Crystal, Case, Functional, Remark, Result
"CH3C(CH2)NCHC on Ni-terminated δ-Ni2Si(100), indexed with b < a < c", -, rev-vdW-DF2, the surface itself rearranges, net Bader charge on the adsorbate -1.51 e; work function change on adsorption (one adsorbate per 1.05 nm²) -0.84 eV; highest harmonic wavenumber of the adsorbate 3120 cm-1
SiHCl2 on Cu(111), -, rev-vdW-DF2, -, net Bader charge on the adsorbate -0.14 e; work function change on adsorption (one adsorbate per 0.9 nm²) 0.29 eV; highest harmonic wavenumber of the adsorbate 1508 cm-1
OH on F/Mo(110) at an F precoverage of 7.1 atoms/nm², surface cell area 1.12 nm², rev-vdW-DF2, -, net Bader charge on the adsorbate -0.56 e; work function change on adsorption -0.43 eV; highest harmonic wavenumber of the adsorbate 3589 cm-1
SiH2I adsorbed on Si-terminated MnP-type RhSi(011) (axes b < a < c), -, rev-vdW-DF2, -, net Bader charge on the adsorbate 0.22 e; work function change on adsorption (one adsorbate per 1.58 nm²) -0.19 eV; highest harmonic wavenumber of the adsorbate 2140 cm-1
hexafluorobutadiene adsorbed on amorphous SiO2 with 4.1 Si-CH3 per nm², "coverage 0.69 per nm², intact", r2SCAN+rVV10, "one small patch, and a learned potential made the glass; at best metastable, as a reacted form is lower in r2SCAN+rVV10", net Bader charge on the adsorbate -0.05 e; vacuum level shift on adsorption 0.06 eV
cyclic adsorbate cyclo[C(CHCH)CHCHCHCH] on a Ru(0001) slab, -, rev-vdW-DF2, -, net Bader charge on the adsorbate -0.75 e; work function change on adsorption (one adsorbate per 1.02 nm²) -0.94 eV; highest harmonic wavenumber of the adsorbate 3104 cm-1
CF4 adsorbed on bare Co(0001), "coverage 1.19 per nm², intact", r2SCAN+rVV10, -, net Bader charge on the adsorbate -0.05 e; work function change on adsorption -0.16 eV; magnitude of the adsorbate's Hirshfeld spin moment 0.00 μB
c-[C(CCH3)CCHCHCH] adsorbed on CoSi2(111) with Si termination, -, rev-vdW-DF2, -, net Bader charge on the adsorbate -1.74 e; work function change on adsorption (one adsorbate per 1.12 nm²) -0.59 eV; highest harmonic wavenumber of the adsorbate 3140 cm-1
"SiCl2N(CH3)2(ads) on Si-terminated WSi2(112), tetragonal phase", -, rev-vdW-DF2, -, net Bader charge on the adsorbate -0.50 e; work function change on adsorption (one adsorbate per 1.24 nm²) -0.48 eV; highest harmonic wavenumber of the adsorbate 3049 cm-1
H2O adsorbed on Ir(111) precovered with 5.8 O per nm², 1.03 nm² cell, rev-vdW-DF2, -, net Bader charge on the adsorbate 0.13 e; work function change on adsorption -0.60 eV; highest harmonic wavenumber of the adsorbate 3597 cm-1
"RuCp2 adsorbed on TiN(111), with a full layer of NH in the places of the next N", "molecular adsorption, coverage 1.08 nm⁻²", r2SCAN+rVV10, an idealized termination, net Bader charge on the adsorbate 0.00 e; work function change on adsorption -0.03 eV
"N2O adsorbed on fluorinated monoclinic HfO2(001), with 7.6 bridging F per nm²", "coverage 0.95 per nm², intact", r2SCAN+rVV10, "one of several forms of this termination; the surface is metastable, as it has a lower form", net Bader charge on the adsorbate 0.02 e; vacuum level shift on adsorption -0.38 eV
atomic I adsorbed on Al/Sc-terminated Al3Sc(111) precovered with 13.8 Al per nm², 1.16 nm² cell, rev-vdW-DF2, -, net Bader charge on the adsorbate -0.68 e; work function change on adsorption 0.11 eV; highest harmonic wavenumber of the adsorbate 94 cm-1
H2 adsorbed on fluorinated bixbyite In2O3(111) with 10.1 F per nm², "molecular adsorption, coverage 0.56 nm⁻²", r2SCAN+rVV10, one of several forms of this termination, net Bader charge on the adsorbate 0.03 e; vacuum level shift on adsorption -0.08 eV
"CH3N/C54-TiSi2(131) (Si/Ti-terminated, axis convention a < b < c)", -, rev-vdW-DF2, -, net Bader charge on the adsorbate -1.31 e; work function change on adsorption (one adsorbate per 1.11 nm²) -0.29 eV; highest harmonic wavenumber of the adsorbate 2974 cm-1
"Si2H6 adsorbed on H-terminated Si(110), with one H on each top Si atom", "molecular adsorption, coverage 0.80 nm⁻²", r2SCAN+rVV10, some Bader basins are ill defined, net Bader charge on the adsorbate 0.00 e
CHNC on Rh(111), -, rev-vdW-DF2, -, net Bader charge on the adsorbate -0.51 e; work function change on adsorption (one adsorbate per 1.01 nm²) -0.05 eV; highest harmonic wavenumber of the adsorbate 2980 cm-1
"PhSH adsorbed on diamond(100)-(2×1), with one H on each dimer atom", "molecular adsorption, coverage 0.99 nm⁻²", r2SCAN+rVV10, -, net Bader charge on the adsorbate 0.01 e; vacuum level shift on adsorption 0.01 eV
Zr(NMe2)4 adsorbed on amorphous InGaZnO4 with 6.9 OH per nm², "molecular adsorption, coverage 0.86 nm⁻²", r2SCAN+rVV10, "one small patch, and a learned potential made the glass; the surface is metastable, as it has a lower form; at best metastable, as a reacted form is lower in r2SCAN+rVV10", net Bader charge on the adsorbate 0.21 e; vacuum level shift on adsorption -0.46 eV
monatomic iodine adsorbed on the (100) facet of CoSi terminated by both Co and Si after uptake of 7.7 oxygen adatoms per square nanometer, surface cell area 1.17 nm², rev-vdW-DF2, the surface itself rearranges; the layer rearranges into a lower form than its reference; the layer has a lower arrangement that the search missed, net Bader charge on the adsorbate -0.25 e; work function change on adsorption -0.23 eV; highest harmonic wavenumber of the adsorbate 129 cm-1
AlF2 on Pt(111), -, rev-vdW-DF2, -, net Bader charge on the adsorbate 0.67 e; work function change on adsorption (one adsorbate per 1.29 nm²) 0.57 eV; highest harmonic wavenumber of the adsorbate 836 cm-1
TaNCl adsorbed on the nitrogen-terminated (10-11) face of epsilon-phase TaN, -, rev-vdW-DF2, -, net Bader charge on the adsorbate 0.04 e; work function change on adsorption (one adsorbate per 1.12 nm²) 0.36 eV; highest harmonic wavenumber of the adsorbate 682 cm-1
WF6 on W(110) bearing a (2×1) half layer of O at threefold sites, "molecular adsorption, coverage 0.88 nm⁻²", r2SCAN+rVV10, -, net Bader charge on the adsorbate -0.39 e; work function change on adsorption 0.54 eV
"SnMe(NMe2)3 adsorbed on hydroxylated α-Al2O3(0001), with 15.3 bridging OH per nm²", "molecular adsorption, coverage 0.73 nm⁻²", r2SCAN+rVV10, -, net Bader charge on the adsorbate 0.06 e; vacuum level shift on adsorption -0.17 eV